[r2SCANh] BaI2O6 [C2/c, #15]: volume per atom = 18.6 Å³/atom
[BSE on r2SCAN] CMgN2 [R-3m, #166]: linear dichroism at the N 1s absorption edge = 6.68 Mb, BSE depth of the lowest-energy N K-edge XAS peak below the CBM = 3.0 eV
[DFT-r2SCAN] K5P2Sb2 [C2/m, #12]: ωp,a = 0.44 eV, plasma frequency for light polarized along b = 1.91 eV, ωp,c = 0.62 eV
[DFT-r2SCAN] In9Ir4La11 [Cmmm, #65]: E_f = -0.75 eV per atom
[DFT-r2SCAN] C2Ta3(01-17) [P-3m1, #164]: surface energy σ = 2.32 J m-2
[Meep, on r2SCAN+rVV10 with the gap of HSE06] Cu2O7Sr4 [P21/c, #14]: efficiency of one zone of a flat lens at a wavelength of 633 nm = 79.6 %
[DFT-PBEsol] ScZr3 [Pm-3m, #221]: net magnetic moment μ = 0.00 μB/atom
[DFT-r2SCAN] Ni2O4Sc(1 1 0) [I41/a, #88] (remark: may be polar): surface energy σ = 1.80 J m-2